Simulation summary

CsNa2As in Fm-3m
functional: AM05
polycrystalline Young's modulus (Hill): 24.20 GPa
VRH Poisson's ratio: 0.309

ZrPtPdZn in Imm2, #44
functional: PBEsol
polycrystalline Young's modulus (Hill): 38.88 GPa
VRH Poisson's ratio: 0.463